Simulation summary

According to DFT (r2SCAN), Tl31In(P2O7)8 [P3] has a density of 7.44 g/cm³, an energy above competing phases of 18 meV/atom and a cohesive energy of 4.48 eV/atom. According to DFT (r2SCAN), La2Pb5Sn3 [Cmmm] has a density of 9.25 g/cm³, an energy above competing phases of 21 meV/atom, a cohesive energy of 3.60 eV/atom and a states at Fermi level of 0.45 per eV per atom. At the r2SCAN+rVV10 level, CdSnAs2 [Cmmm] shows a density of 5.34 g/cm³, an energy above competing phases of 82 meV/atom, a cohesive energy of 2.83 eV/atom and a states at Fermi level of 0.01 per eV per atom. In the lab, CdSnAs2 (chalcopyrite, I-42d) shows a density of 5.72 g/cm³. At the r2SCAN+rVV10 level, RbH$_{2}$S$_{3}$ [P1] shows a density of 2.16 g/cm³ and a cohesive energy of 2.92 eV/atom. According to DFT (PBEsol), HfNbC2 [R-3m] has a density of 10.61 g/cm³, an energy above competing phases of -6 meV/atom and a states at Fermi level of 0.31 per eV per atom. At the DFT (r2SCAN) level, MoMgBiLiO$_{6}$ [Pnma] shows a density of 5.15 g/cm³, an energy above competing phases of 29 meV/atom and a cohesive energy of 4.99 eV/atom. According to r2SCAN+rVV10, BiCa$_{2}$I [R$\bar{3}$m] has a density of 4.92 g/cm³, an energy above competing phases of 25 meV/atom and a cohesive energy of 3.46 eV/atom. At the r2SCAN+D4 level, Sb$_{2}$Te$_{3}$ [C2/m] shows a density of 6.18 g/cm³ and an energy above competing phases of -32 meV/atom. In experiments on Sb2Te3 (rhombohedral, R-3m), the density is 6.5 g/cm³. At the DFT (r2SCAN) level, Zr$_{2}$Cr$_{2}$SiO$_{12}$ [C2/c] shows a density of 2.88 g/cm³, an energy above competing phases of 31 meV/atom and a cohesive energy of 6.00 eV/atom. At the r2SCAN+rVV10 level, LaI$_{2}$Cl [P2$_{1}$/m] shows a density of 5.21 g/cm³, an energy above competing phases of 5 meV/atom and a cohesive energy of 4.25 eV/atom. According to r2SCAN+rVV10, Cu2MgSiTe4 [Pmn21] has a density of 5.22 g/cm³, an energy above competing phases of 27 meV/atom and a cohesive energy of 3.43 eV/atom. At the r2SCANh level, Al$_{3}$BeLiSi$_{33}$C$_{36}$ [Cm] shows a density of 3.19 g/cm³ and an energy above competing phases of 54 meV/atom. At the DFT (r2SCAN) level, PdNiFe$_{2}$ [Pmma] shows a density of 9.11 g/cm³, a cohesive energy of 4.59 eV/atom and a states at Fermi level of 0.445 per eV per atom. At the DFT (r2SCAN) level, PmN [Fm$\bar{3}$m] shows a density of 7.95 g/cm³ and an energy above competing phases of -279 meV/atom. According to DFT (r2SCAN), Ti$_{2}$CS [P6$_{3}$/mmc] has a density of 4.66 g/cm³, an energy above competing phases of -55 meV/atom, a cohesive energy of 6.41 eV/atom and a states at Fermi level of 0.24 per eV per atom. As measured, Ti2CS (P63/mmc) has a density of 4.62 g/cm³ (211 MAX phase). According to PBE0, Na$_{7}$Be$_{8}$GaCmO$_{4}$(AsO$_{4}$)$_{7}$ [C2] has a density of 3.80 g/cm³ and an energy above competing phases of 42 meV/atom. At the DFT (PBEsol) level, rock-salt TiC shows a density of 5.03 g/cm³, an energy above competing phases of -43 meV/atom and a states at Fermi level of 0.14 per eV per atom. In experiments on it, the density is 4.93 g/cm³ (cubic, 293 K). According to r2SCAN+rVV10, CaNaHO [P4/nmm] has a density of 2.45 g/cm³, an energy above competing phases of 18 meV/atom and a cohesive energy of 3.91 eV/atom. According to revTPSS, Ga$_{2}$Ag$_{3}$Pt$_{5}$ [P$\bar{6}$m2] has a density of 14.27 g/cm³ and a states at Fermi level of 0.46 per eV per atom. At the DFT (PBEsol) level, Pt$_{3}$Ce [Pm$\bar{3}$m] shows a density of 17.35 g/cm³ and a states at Fermi level of 0.46 per eV per atom. According to r2SCAN+rVV10, In$_{2}$CaS$_{4}$ [Cccm] has a density of 3.94 g/cm³ and a cohesive energy of 4.05 eV/atom. When In2CaS4 (spinel, Fd-3m) is measured, the density is 4.1 g/cm³. According to DFT (r2SCAN), SnCuSc [F$\bar{4}$3m] has a density of 6.34 g/cm³, an energy above competing phases of -134 meV/atom, a cohesive energy of 4.32 eV/atom and a states at Fermi level of 0.15 per eV per atom. At the DFT (r2SCAN) level, Nb$_{2}$SrO$_{4}$ [Pbcm] shows a density of 5.95 g/cm³, an energy above competing phases of 22 meV/atom and a cohesive energy of 6.59 eV/atom. According to DFT (r2SCAN), Be$_{4}$KP$_{3}$ [Cmcm] has a density of 2.38 g/cm³ and a cohesive energy of 3.70 eV/atom. According to r2SCAN-L, CoSn-type TlPt has a density of 14.70 g/cm³ and a states at Fermi level of 0.31 per eV per atom. At the r2SCAN+rVV10 level, ordered HgTe$_{0.75}$S$_{0.25}$ [P$\bar{4}$m2] shows a density of 7.82 g/cm³, an energy above competing phases of 30 meV/atom, a cohesive energy of 1.85 eV/atom and a states at Fermi level of 0.01 per eV per atom. At the DFT (r2SCAN) level, CuBe7Zn4 [P-3m1] shows a density of 5.28 g/cm³, an energy above competing phases of 48 meV/atom, a cohesive energy of 3.03 eV/atom and a states at Fermi level of 0.18 per eV per atom. At the DFT (r2SCAN) level, Pb2Hf4O11 [P-1] shows a density of 9.64 g/cm³, an energy above competing phases of 77 meV/atom and a cohesive energy of 6.60 eV/atom. According to DFT (r2SCAN), AgNbO2F2 [Cmmm] has a density of 5.23 g/cm³, an energy above competing phases of 38 meV/atom and a cohesive energy of 5.21 eV/atom. According to r2SCAN+rVV10, BiMgCs [Pnma] has a density of 5.75 g/cm³, an energy above competing phases of 105 meV/atom and a cohesive energy of 2.25 eV/atom. According to r2SCAN+rVV10, LiPd4GeSi [P4/mmm] has a density of 8.86 g/cm³, an energy above competing phases of 50 meV/atom, a cohesive energy of 4.62 eV/atom and a states at Fermi level of 0.32 per eV per atom. At the DFT (r2SCAN) level, W$_{16}$O$_{49}$ [P1] shows a density of 7.21 g/cm³, an energy above competing phases of 27 meV/atom and a cohesive energy of 6.35 eV/atom.